Calculated properties

atomic Si adsorbed on Si-terminated tetragonal MoSi2(112) precovered with 14.5 O per nm², 1.24 nm² cell by RPBE//rev-vdW-DF2 (remark: the same calculation in rev-vdW-DF2 missed its lab check on clean surfaces; the surface itself rearranges; the layer rearranges into a higher form than its reference, and a lower one may exist; the layer has a lower arrangement that the search missed; may include a further rebuilding of the surface) => formation energy ΔE_f with respect to gaseous SiH4 and H2 1.39 eV, ΔE_ads relative to the clean surface (positive = weaker adsorption) 1.37 eV
gas-phase protolysis Sn(N(CH3)2)4 + N2H4 → Sn(N(CH3)2)3(NH2NH) + HN(CH3)2 by transition-state theory with Eckart tunneling on ωB97M-V//ωB97X-D3(BJ) (remark: this method missed its lab check on rates) => log₁₀ reaction probability per collision (100 °C, high-pressure limit) -10.1, log₁₀ reaction probability per collision (200 °C, high-pressure limit) -9.1, log₁₀ reaction probability per collision (300 °C, high-pressure limit) -8.4, log₁₀ reaction probability per collision (400 °C, high-pressure limit) -7.9
Mo/o-Hf0.5Zr0.5O2/Mo stack in short circuit ((001)-oriented Pca2_1 film, (110)-oriented metal), 8 cation planes thick, ordered alloy, bcc Mo strained to fit the film, abrupt single-domain model, polarization counted from cubic fluorite, polarized from bottom to top, with one added H atom between cation planes 7 and 8 from the bottom, one per 79 Å², neutral cell, planes counted from the interface that the polarization points away from by r2SCAN+rVV10 (remark: not checked against measurements) => LDOS at E_F (cation plane 1) 0.095 per eV per cation, LDOS at E_F (cation plane 2) 0.0052 per eV per cation, LDOS at E_F (cation plane 3) 0.00027 per eV per cation, LDOS at E_F (cation plane 4) 2.3e-05 per eV per cation, LDOS at E_F (cation plane 5) 4.4e-05 per eV per cation, LDOS at E_F (cation plane 6) 0.00061 per eV per cation
the transition state of the gas-phase ligand exchange MoO2Cl2 + SiF4 → MoO2ClF + SiClF3, singlet path by ωB97X-D3(BJ) => r(Si–Cl) for the bond being formed 2.30 angstrom, MBO of the forming Si–Cl bond 0.65
low-density amorphous InGaZnO4 (5.53 g/cm³), O atom (neighbours Ga at 1.84 Å (which has 4 O), Zn at 1.98 Å (4 O), Zn at 1.99 Å (4 O), In at 2.28 Å (6 O)), defect-free, quenched sample 8, 1 eV broadening, energy scale calibrated to ZnO's measured peak by r2SCAN with a full core hole (remark: not checked against measurements; a learned potential made the glass) => O K-edge absorption cross section at the 1st of 3 peaks 1.13 Mb, O K-edge absorption cross section at the 2nd of 3 peaks 1.10 Mb, O K-edge XANES intensity at the top of peak 3 of 3 (as a cross section) 0.35 Mb
α-cristobalite SiO2(101) with 4.9 single silanols per nm², C atom (in a molecule with no bond to the surface; bonded to H, 2 C and Hf; one of 10 alike) of intact adsorbed HfCp2Me2, coverage 0.61 per nm² by r2SCAN+rVV10 => C–H bond length 1.08 angstrom, bond length d(C-C) 1.41 angstrom, C–Hf bond length 2.52 angstrom, height along the surface normal, measured from the adsorbate-free slab's topmost heavy atom 1.5 angstrom
germanium vacancy (V_Ge) in the vicinity of the Ge(001)-SiO2 interface, 2.0 Å into the Ge from interface 1, at a site bonded to 4 Ge by HSE06 hybrid DFT (remark: one site in one model; a metastable level; not converged with the cell's size; this method missed its lab check) => ε(0/-1) − E_VBM, Ge 0.15 eV, trap level depth E_c − E_t for the 0/-1 transition, relative to E_c of germanium 0.52 eV, (0/-1) charge transition level above the a-SiO2 VBM 3.53 eV, E_C − E_t (0/-1, a-SiO2) 3.94 eV, ε(-1/-2) − E_VBM, Ge 0.10 eV, trap level depth E_c − E_t for the -1/-2 transition, relative to E_c of germanium 0.57 eV
WSe2 (tungsten(IV) selenide), recoiling W atom, 2H polytype, bonded to 6 Se, 150-atom cell at 0 K, at r2SCAN+rVV10's lattice, kicked along [1 -0.71 -0.29 -0.73], 24° from pointing at a bonded neighbour, on a line that passes 1.0 Å from the Se atom 2.3 Å ahead, one trajectory after a recoil of 27.1 eV by HSE06 on r2SCAN geometries (remark: not checked against measurements) => stored energy of the relaxed damage 9.12 eV
amorphous gallium-zinc oxide (2:1 Ga:Zn), Ga atom (bonded to 4 O at 1.80 to 1.90 Å) (the higher in coupling of 2 such), defect-free, quenched sample 6 by HSE06 on r2SCAN geometries (remark: such values missed their lab check; a learned potential made the glass) => quadrupole interaction constant C_Q of the ⁷¹Ga nucleus 24.7 MHz
uncoated wurtzite-phase ZnO (10-10), ordered monolayer of the phosphonic acid C11H26NO3P (R-PO(OH)2 → RPO3H* + H*, R = 11-aminoundecyl, H* on a surface anion), 2.98 molecules per nm², 1 per cell by optB88-vdW on rev-vdW-DF2 geometries (remark: not checked against measurements) => energy change per molecule on reaction of the gas with the uncoated surface (negative if energy is released) -4.57 eV
hydrogen interstitial (H_i) in amorphous In-Ti oxide with In:Ti = 5:1, 155-atom sample no. 4 by HSE06 hybrid DFT (remark: a learned potential made the glass; not checked against measurements; the RPA puts such levels lower in energy) => depth of the (+1/-1) level below the conduction band edge with each charge state at its most stable site and only the hydride counted at -1 -0.67 eV, energy separation E_C − E_T for the +1/-1 transition between the lowest-energy sites of the two charge states -0.49 eV
ferroelectric orthorhombic hafnium dioxide, pair made of interstitial hydrogen and a titanium substitutional on hafnium, charge 0, spin 1/2, about C1 symmetry, nucleus: Hf with 7 O at 2.03 to 2.23 Å, 3.89 Å from the atom with the most spin by PBEsol on HSE06 geometries (remark: the electron may be partly the host's own) => local spin population from Voronoi analysis 0.005 electrons
amorphous Ga-Zn oxide (Ga:Zn = 5:1), O atom (bonded to 3 Ga; 2.74 Å from the defect) at an O vacancy (charge +2; the missing O was bonded to 3 Ga; nearest metals Ga at 2.0 Å, Ga at 2.1 Å, Ga at 2.7 Å, Ga at 2.7 Å and Zn at 3.2 Å) by r2SCAN meta-GGA (remark: not checked against measurements; a learned potential made the glass; without the cell's charged background, about 0.2 eV higher per unit of positive charge; with the core hole its sign may differ) => initial-state contribution to the O 1s binding energy shift from the average over O atoms in the defect-free film 0.11 eV, initial-state O 1s core-level shift (CLS) from the same atom's binding energy in the pristine structure 0.21 eV
Mn diffusion along the coincidence interface of Cu(111) with two sheets of 2H-MoS2, matched at 19:12 surface cells, rotated by 6.6°, MoS2 strained by -0.2% and -0.2% by rev-vdW-DF2 (remark: the same calculation in r2SCAN missed its lab check; an idealized interface) => E_seg relative to the most stable bulk Cu site (negative = bound) -0.05 eV
Au atom inserted into amorphous Si3N4, charge +2, mean over cells' lowest sites by r2SCAN meta-GGA (remark: this method missed its lab check; a learned potential made the glass; charge or spin leaves the guest in some cells; the guest binds to a flaw of the glass in some cells) => shortest Au–X distance (X = any atom) 2.04 angstrom
gaseous SbMe2(tBu), name: (tert-butyl)dimethylantimony by G0W0@ωB97X-D3(BJ)//ωB97X-D3(BJ) => ionisation energy of occupied level 1, counted from the highest, degenerate levels grouped 8.2 eV
Ga2O3 (amorphous), O atom (bonded to 3 Ga; to 4 Ga without the defect; 3.96 Å from the defect) at an O vacancy with one H 2.5 Å away (charge -1; as H on metal; the missing O was bonded to 3 Ga; the metals nearest to the vacant site are Ga at 1.1 Å, Ga at 1.6 Å, Ga at 2.5 Å, Ga at 3.1 Å and Ga at 3.4 Å) by r2SCAN meta-GGA (remark: such values missed their lab check; a learned potential made the glass; metals trap two of the electrons) => ¹⁷O quadrupolar coupling constant C_Q 3.41 MHz, asymmetry parameter of the nuclear quadrupole interaction 0.88
shorted MIM capacitor with Rh(110) electrodes and a tetragonal (P42/nmc) HfO2(100) dielectric, 8 cation planes thick, clamped to the polar phase's lattice, pseudocubic indices, fourfold axis in the plane along the polar phase's long axis, fcc Rh strained to fit the film, abrupt single-domain model by r2SCAN+rVV10 (remark: not checked against measurements) => magnitude of the film's internal electric field along the surface normal 1.0 MV/cm
Aurivillius-phase SrBi2Ta2O9 [Cmc21], interstitial Mg by DD-RSH-CAM (remark: a further charge may be stable; a lower state may be missing; this method missed its lab check) => most positive stable charge 2 e, minimum stable charge state 0.00 e
gas-phase protolysis SiH(N(CH3)2)3 + CH3OH → SiH(N(CH3)2)2(OCH3) + HN(CH3)2 by transition-state theory with Eckart tunneling on ωB97M-V//ωB97X-D3(BJ) (remark: this method missed its lab check on rates) => base-10 logarithm of the limiting high-pressure rate constant k_∞ in cm³ molecule⁻¹ s⁻¹ at 100 °C -23.8, base-10 logarithm of the limiting high-pressure rate constant k_∞ in cm³ molecule⁻¹ s⁻¹ at 200 °C -22.0, base-10 logarithm of the limiting high-pressure rate constant k_∞ in cm³ molecule⁻¹ s⁻¹ at 300 °C -20.8, base-10 logarithm of the limiting high-pressure rate constant k_∞ in cm³ molecule⁻¹ s⁻¹ at 400 °C -19.9
corundum (aluminium oxide), sodium substitutional on aluminum, net spin 2 μB at charge 0 and 1 μB at charge -1 by HSE06 hybrid DFT => acceptor ionization energy (-1/0) 1.17 eV, transition level ε(-1/0) measured down from the CBM 6.94 eV
hydroxylated (-111) face of monoclinic-phase ZrO2 bearing 4.5 bridging OH groups per square nanometer, Ta atom (in C12H29N3Ta; bonded to 3 N, and to 2 O of the surface) of the adsorbed product of the step O-H* + Ta(NtBu)(NEt2)3 → O-Ta(NtBu)(NEt2)2* + HNEt2, coverage 0.75 per nm² by HSE06 ΔSCF on r2SCAN+rVV10 geometries (remark: its lab check passed, but had no case like this; its calibration, in a metal, may not carry over; the product may have lower forms; less sure for a transition metal in a compound) => Ta 4f7/2 binding energy (referenced to the vacuum level of the adsorbate-free surface, calibrated to one measured line) 29.28 eV
TaP (tantalum monophosphide) [I4_1md, #109], free-standing 1.14 nm thick (001) film, 8 atomic layers, unlike faces with the top one Ta-terminated, with 9 N atoms/nm² adsorbed in an ordered layer on the top face, 300 K, current along the less conductive in-plane <100> axis by r2SCAN meta-GGA (remark: not checked against measurements; for the clean film: magnetic here, unlike the bulk, perhaps spuriously; for the clean film: functionals differ widely on its moments) => ballistic conductance ratio G/G_clean (same crystallographic direction) 1.24
Ag at the Σ9 (114)[1-10] symmetric tilt grain boundary in fcc Rh, substituting on the most open Rh site, one solute atom per 1.23 nm² by r2SCAN meta-GGA (remark: this method missed its lab check) => segregation energy ΔE_seg from a bulk Rh substitutional site (negative if bound) -0.80 eV
gas-phase dissociative ionization e⁻ + CoCp(SMe2) → CoCp + Me2S⁺ + 2 e⁻ by B2GP-PLYP-D3(BJ)//ωB97X-D3(BJ) (remark: not checked against measurements) => 0 K thermochemical threshold energy 10.05 eV
gaseous VO2(OH), name: hydroxodioxovanadium by G0W0@ωB97X-D3(BJ)//ωB97X-D3(BJ) (remark: not checked against measurements) => ionisation energy of occupied level 7, counted from the highest, degenerate levels grouped 14.4 eV, ionisation energy of occupied level 8, counted from the highest, degenerate levels grouped 17.6 eV, ionisation energy of occupied level 9, counted from the highest, degenerate levels grouped 28.3 eV, ionisation energy of occupied level 10, counted from the highest, degenerate levels grouped 31.2 eV
GaN(10-10), with one NH2 on each top Ga and one H on each top N, band of the twist of NH2 bonded to Ga and Hf (mixed with the rock of NH2 bonded to Ga; one mode per cell) at the reacting site after the step N-H* + HfCl4 → N-HfCl3* + HCl, 1.0 nm² cell by rev-vdW-DF2 (remark: the product may have lower forms) => ν̃_harm 904 cm⁻¹
reaction 2 Al(CH3CH(CH2)CH3)3(g) + 1/2 [RhCl(PF3)2]2(g) → RhAl(s) + Al(CH3CH(CH2)CH3)2Cl(g) + 4 CH3C(CH2)CH3(g) + 2 PF3(g) + 2 H2(g) by ωB97M-V with measured sublimation enthalpies and rev-vdW-DF2's formation energy of the solid (remark: this method missed its lab check) => ΔH_r at 298 K 0.06 eV
amorphous In-Ga oxide (In:Ga = 3:1), O atom (neighbours Ga at 1.87 Å (which has 5 O), Ga at 1.92 Å (4 O), In at 2.33 Å (6 O), In at 2.45 Å (6 O); 1.84 Å from the defect) at an O vacancy (charge +2; the missing O was bonded to 3 In and 1 Ga; nearest metals In at 2.1 Å, Ga at 2.4 Å, In at 2.5 Å, In at 2.7 Å and Ga at 3.3 Å) by r2SCAN with half a core hole (remark: such values missed their lab check; a learned potential made the glass) => change in oxygen K-edge X-ray absorption onset energy from that of the same atom without the defect -0.19 eV, centre-of-gravity shift of the O K-edge absorption spectrum with respect to the same atom in the defect-free cell -0.27 eV
amorphous phase of GeO2, reaction Ge-O + NH3 → Ge-NH2 + H-O of one molecule with one Ge-O bond, at one 1.75 Å bond picked for a low transition state, with the attacked Ge bonded to 4 O, and the leaving O to 2 Ge at an angle of 160° to the bond, at the transition state by r2SCAN+rVV10 (remark: a learned potential made the glass; the product is barely a minimum) => separation between the Ge under attack and the departing O 3.00 angstrom, interatomic distance from the attacked Ge center to the N of the reacting molecule 1.86 angstrom, separation of the migrating hydrogen from the molecule-derived nitrogen 1.28 angstrom, distance between the leaving-group oxygen and the transferring hydrogen 1.18 angstrom
Ca/1T-HfSe2 monolayer with one upper-face Se monovacancy (one Ca atom, no substrate) by HSE06+rVV10 on r2SCAN+rVV10 geometries (remark: the same calculation in r2SCAN+rVV10 missed its lab check; a site away from the opening is lower) => E_b at the lowest-energy site, relative to the free atom (positive = bound) 3.07 eV, energy change from an adatom on the pristine sheet to the most stable site 0.02 eV
Si on Ga's site near the interface of amorphous Al2O3 on amorphous InGaZnO4, 0.3 Å into the amorphous InGaZnO4 from interface 2, at a site bonded to 5 O by r2SCAN meta-GGA (remark: one site in one model; involves a charge at which the stack's own anions bond to each other; not converged with the cell's size; an unsure charge correction; the same calculation in HSE06 missed its lab check) => Hubbard U of the defect level, U_eff, with q = +2 as the middle charge state -0.17 eV